* uncovered Pt(111) substrate, recoil ejection of Pt from the surface, one recoil event of 7.781 eV, momentum normal to the surface and toward the vacuum, outermost Pt held to the surface by 9 Pt–Pt bonds, 0.80 nm² cell at 0 K: r²SCAN molecular dynamics outward normal displacement of Pt at t = 204.23 fs 3.53 Å, outward normal displacement of Pt at t = 270.23 fs 4.03 Å